When platinum gold chloride (PtAuCl₄) [No. 2] is calculated with r2SCAN+rVV10, the magnetic moment is 0.0 μB per atom.
We ran r2SCAN meta-GGA on the Ti-Rh-Sn compound TiRh₂Sn₂ [No. 59] and found that its density is 8.87 g/cm³.